Computed values

We ran AM05 on SrCu2O4 (space group I41/a) and found that its ΔHf is -1.28 eV atom⁻¹.
When Hf3Sb (space group Pm-3n, cubic) is calculated with HSE06, the ΔHf is -0.27 eV atom⁻¹.
When Cu2CdBaP2 (space group P-3m1, trigonal) (keeping the BaMgCu2P2 lattice) is calculated with HSE06 (remark: doubtful), the computed Eg^dir is 0.951 eV.
In the lab, unstrained SiC (α (hexagonal), P63mc) shows a band gap of 3.0 eV. When silicon carbide (space group P42/mnm, tetragonal) (+1.6% biaxial strain parallel to (001)) is calculated with r2SCANh, the computed bandgap energy is 3.04 eV.
When ZrPt2 (space group Immm) is calculated with HSEsol, the volume per atom is 16.9 A^3/atom.
We ran mBEEF on LaSrMg4 (space group F-43m) and found that its ΔHf is -0.09 eV atom⁻¹.
We ran PBEsol on HfTlS2Cl (space group P21/m, monoclinic) (uniaxially strained by +1.5% along [010]) and found that its E_strained − E_unstrained is 1.410 meV atom⁻¹ and its axial stress under uniaxial loading (tensile positive) is 1.181 GPa.
When La2CuSiAl6 (space group P4mm, tetragonal) is calculated with HSE06 (remark: doubtful), the average DOS within approximately ±0.2 eV of the Fermi level is 0.429 states/eV per atom.